Q: What does rev-vdW-DF2 give for the reaction Me-amd* → CH3NC(CH3)NCH2* + H* on Ru(10-15) (Me-amd: N,N'-dimethylacetamidinate) (remark: not checked against measurements)?
A: The reaction energy for separately adsorbed reactants and products is -0.16 eV.

Q: What does RPBE on rescaled r2SCAN geometries give for the In-Zn pair (In on Ag's site and Zn on Ag's site) in Ag [Fm-3m] (108-site supercell) (remark: the same calculation in r2SCAN missed its lab check on indium's pairs in Cu and Ag)?
A: The binding energy (most stable structure identified, positive for attraction and negative for repulsion) is 0.015 eV.

Task: estimate the LDA on r2SCAN+rVV10 geometries result for Gd impurity replacing Hf at the 180° DW on (010) in the polar o-phase (Pca2_1) of Hf0.5Zr0.5O2 (Pbca-like wall with tetragonal mode reversed and polar layers in registry, layered cation order along c, q = -1, defect at (0, 0, 0) in the nonpolar parent cell, one defect per 53 Å² of wall) (remark: not checked against measurements; uncorrected for its images' field, which can attract the wall).
Answer: defect–wall interaction energy, with attraction counted as positive 0.044 eV and unsigned energy difference of the defect between the two domains 0.000 eV

Q: What does HSE06 give for Si-doped o-HfO2 (Pca2₁) at 6.25% of the cation sites, with the dopants layered in successive adjacent cation planes perpendicular to b (zero external stress, Hf30Si2O64 periodic cell, one domain, index 1 for the long axis and 3 for the polar axis, pointing along P relative to fluorite) (remark: not checked against measurements; the polar phase is strongly distorted; uncertain, as one strain is very soft; linear only in small strains)?
A: The 33 component of the piezoelectric strain tensor d is -0.6 pm/V, the 31 component of the piezoelectric strain tensor d is -14.7 pm/V, the 32 component of the piezoelectric strain tensor d is -0.4 pm/V, the 15 component of the piezoelectric strain tensor d is -15.0 pm/V and the 24 component of the piezoelectric strain tensor d is 11.9 pm/V.

Task: estimate the r2SCAN+rVV10//rev-vdW-DF2 result for CH2CNH adsorbed on the (10-12) facet of TaSi2 with Si as the terminating layer (remark: the same calculation in rev-vdW-DF2 missed its lab check).
Answer: binding energy to the surface (negative if bound) -2.65 eV and reaction energy to form it from the gases CH4, NH3 and H2 2.12 eV

Task: estimate the scalar-relativistic LDA result for an isolated Fe⁰–Sb⁰ atom pair (pair energy minus the sum of the isolated-atom energies, lowest state found) (remark: not checked against measurements).
Answer: E_int at R = 2.2 Å -2.907 eV

Q: What does HSE06 give for O vacancy with added N near the amorphous SiO2/amorphous InGaZnO4 interface (a-InGaZnO4 side of interface 2, d = 1.2 Å) (remark: one site in one model; one charge is only metastable; the glass itself may hold the carrier; includes a wider rearrangement of the stack; this method missed its lab check)?
A: The (+3/+2) charge transition level above the VBM of amorphous InGaZnO4 is -0.06 eV.

Q: What does r2SCAN+rVV10 give for the ligand transfer Cl* + Zn(C2H5)2 → C2H5* + ZnCl(C2H5), which hands C2H5 to a top Hf atom (originally bonded to 4 O and 3 Cl) on HfO2(-111) (monoclinic, chlorinated surface, 9.2 Cl/nm²) (1.31 nm² supercell) (remark: includes the strain of a crowded layer; the saddle covers only part of the step)?
A: The r(C-Hf) at the TS, bond formed is 2.45 Å, the r(Zn-Cl) at the TS, bond formed is 3.39 Å, the r(Zn-C) at the TS, bond broken is 2.54 Å and the lower limit of the imaginary vibrational frequency at the transition state is 41 cm-1.

Task: estimate the LAK + Landauer transport result for S substituting for Cu at the (101)[010] symmetric tilt grain boundary in θ-CuAl2 (4.34 solute atoms per nm²) (remark: the same calculation in r2SCAN missed its lab check on pure metals' clean boundaries; a lower structure of the clean boundary exists; the solute changed the boundary's structure; may not be converged).
Answer: segregation-induced change in GB specific resistance 1.03 fΩ m², resistance-area product 1.71 fΩ m², mean electron reflection probability 62.1 % and Landauer G/A 0.3631 ×10¹⁵ S/m²

Q: What does rev-vdW-DF2//r2SCAN+rVV10 give for the reaction O-H* + Hf(OtBu)4 → O-Hf(OtBu)3* + tBuOH (Hf(OtBu)4 = tetrakis(tert-butoxo)hafnium) on model native oxide of Mo: a-MoO3, 4.1 OH nm⁻² (surface cell area 1.46 nm²) (remark: not checked against measurements; a structure isn't fully relaxed; one patch of a glass that a learned potential made)?
A: The reaction energy between isolated reactants and isolated products is -0.98 eV.

Q: What does RPBE//rev-vdW-DF2 give for Ta2P (tantalum phosphide) [Pnnm] (remark: not checked against measurements)?
A: The heat of formation at 298 K from solid tantalum and black phosphorus, with harmonic phonons is -0.733 eV atom⁻¹.

Q: What does r2SCAN+rVV10 give for the rearranged hydroxylated hexagonal La2O3(0001) surface with OH groups, after substitution of Br for 0.8 OH per nm² (1.20 nm² supercell)?
A: The N_broken (back bonds, per cell) is 0.0.

Task: estimate the r2SCAN on r2SCAN+rVV10 geometries result for an m-Hf0.5Zr0.5O2 (-101) slab in vacuum (P21/c, 8 cation layers) (4 H2O adsorbed on each side of the slab per 35 Å² cell, alternating Hf and Zr cation planes) (remark: not checked against measurements).
Answer: excess energy over the bulk monoclinic (P21/c) polymorph and free H2O molecules at 0 K -169.3 meV per cation

Q: What does scalar-relativistic PBE0 give for an isolated H⁰–Na⁰ atom pair (pair energy minus the sum of the isolated-atom energies, lowest state found) (remark: not checked against measurements)?
A: The E_int at R = 0.05 Å is 2338.4 eV, the E_int at R = 0.07 Å is 1510.3 eV, the E_int at R = 0.1 Å is 919.5 eV, the E_int at R = 0.125 Å is 656.6 eV, the E_int at R = 0.15 Å is 487.7 eV and the E_int at R = 0.2 Å is 288.9 eV.

Q: What does r2SCAN+rVV10 give for vacancy-compensated Y-doped Pca2₁ Hf0.5Zr0.5O2, Y on 6.25% of cation sites and vacancies on 1.56% of O sites (epitaxially strained to the (001) plane of the polar phase at -3% biaxial strain, in its own lowest-energy orientation, single Hf15Zr15Y2O63 SQS) (remark: not checked against measurements)?
A: The energy relative to the polar orthorhombic Pca2_1 film is -62.5 meV per formula unit.

Q: What does BEEF-vdW on rev-vdW-DF2 geometries give for an ordered monolayer of the phosphonic acid C12H27O3P (R-PO(OH)2 → RPO3* + H2, R = dodecyl) on bare Cu(111) (3.64 molecules per nm², 1 per cell) (remark: this kind of calculation missed its lab check; such changes were mostly too negative)?
A: The work-function modification Δϕ due to the coating is -0.52 eV.